1. WMo3Te8 (space group Imm2, no. 44), [001] axis strained uniaxially by +1.2%: rev-vdW-DF2 unit-cell parameter a 3.527 Å, b lattice parameter 28.07 Å, c lattice constant 6.196 Å, theoretical density 8.081 g/cm³, mean nearest-neighbour (NN) spacing 2.733 Å, shortest center-to-vertex distance in the W coordination polyhedron 2.736 Å
2. Ba2SnTiO6 (space group Amm2, no. 38): DFT (PBEsol) unit-cell parameter a 8.055 Å, b lattice parameter 5.774 Å, c lattice constant 5.795 Å, theoretical density 6.621 g/cm³, mean nearest-neighbour (NN) spacing 2.125 Å